{"compound": "Ta2NiIrPt2Zn2", "space_group": "C222", "system": "(001)-plane biaxial strain: -0.8%", "method": "r2SCAN", "density of states within about 0.2 eV of the Fermi level [states/eV per atom]": 0.586, "energy relative to the unstrained cell [meV/atom]": 2.329, "mean in-plane stress, positive in tension [GPa]": -3.294}
{"compound": "RbMoSeO6", "space_group": "P312", "system": "ε = +3% along [11-20], all other strain components zero", "method": "HSE06", "remark": "doubtful: the k-mesh, or the interpolation on it, may be too coarse", "density of states within about 0.2 eV of the Fermi level [states/eV per atom]": 0.155}
{"compound": "Ta2Se", "space_group": "P4/nmm", "system": "(001)-plane biaxial strain: +1%", "method": "SCAN+rVV10", "density of states within about 0.2 eV of the Fermi level [states/eV per atom]": 0.566, "energy relative to the unstrained cell [meV/atom]": 3.745, "mean in-plane stress, positive in tension [GPa]": 3.402}
{"compound": "YAu5", "space_group": "P6/mmm", "method": "PBEsol", "density of states within about 0.2 eV of the Fermi level [states/eV per atom]": 0.412, "shear modulus (Hill average) [GPa]": 37.58, "Young's modulus (Hill average) [GPa]": 103.5, "elastic constant C11 [GPa]": 213.2, "elastic constant C12 [GPa]": 111.9, "elastic constant C13 [GPa]": 98.69}
{"compound": "Ir7In", "space_group": "Fm-3m", "method": "LDA", "remark": "doubtful", "density of states within about 0.2 eV of the Fermi level [states/eV per atom]": 0.776}
{"compound": "NbOsAs", "space_group": "F-43m", "system": "fixed NbOsSb cell", "method": "LDA", "density of states within about 0.2 eV of the Fermi level [states/eV per atom]": 0.093}
{"compound": "TiVN", "space_group": "P4/mmm", "method": "HSE06", "density of states within about 0.2 eV of the Fermi level [states/eV per atom]": 0.525, "mean Fermi velocity [10⁵ m/s]": 4.131}
{"compound": "HfZrSe2Te2", "space_group": "P2/m", "method": "r²SCAN+D3(BJ)", "density of states within about 0.2 eV of the Fermi level [states/eV per atom]": 0.117}
{"compound": "Sr2Cr2OSe2F2", "space_group": "I4/mmm", "system": "at 12 GPa", "method": "PBEsol", "density of states within about 0.2 eV of the Fermi level [states/eV per atom]": 0.478, "spin polarisation near the Fermi level [%]": 7.89, "largest spin moment on one atom [μB]": 1.367}
{"compound": "ZnLa2N2", "space_group": "I4/mmm", "method": "r2SCAN", "density of states within about 0.2 eV of the Fermi level [states/eV per atom]": 0.344, "Drude plasma energy (mean over directions) [eV]": 4.253, "Drude plasma energy (in the basal plane) [eV]": 3.540, "Drude plasma energy (along c) [eV]": 5.404, "resistivity times mean free path, ρλ (mean over directions) [10⁻¹⁶ Ω m²]": 17.63, "resistivity times mean free path, ρλ (in the basal plane) [10⁻¹⁶ Ω m²]": 22.43}
{"compound": "Sc2SbBi", "space_group": "P63/mmc", "system": "(0001) biaxial strain, ε_∥ = +1.5%, ε_⊥ = 0", "method": "BEEF-vdW", "density of states within about 0.2 eV of the Fermi level [states/eV per atom]": 0.232, "energy relative to the unstrained cell [meV/atom]": 4.527, "mean in-plane stress, positive in tension [GPa]": 1.773}
{"compound": "WNb", "space_group": "P21/m", "system": "fixed TaNb cell", "method": "AM05", "density of states within about 0.2 eV of the Fermi level [states/eV per atom]": 0.764, "mean Fermi velocity [10⁵ m/s]": 5.522}